First-principles data

## Ge1 O4 Si1 (Pc), B_Si, 1 in 4
LDA results
total spin magnetic moment of the cell: 1 μB
maximum atom-resolved spin moment: 0.253 μB

## InAlN2 (P3m1), (11-20) surface, 5.0 Å film
r²SCAN results
ionization potential: 5.28 eV

## B1 C1 Sc1(11-20) surface (P6_3/mmc), 4.4 Å film
r²SCAN results
mean nearest-neighbour distance: 1.880 Å
separation of the film's two opposite outermost atomic planes: 3.374 Å
minimum interatomic distance: 1.557 Å

## SrCd2Sb2 (P-3m1)
GGA-PBEsol results
remark: doubtful
electronic DOS in a window of about ±0.2 eV centered on the Fermi energy: 0.024 states/eV per atom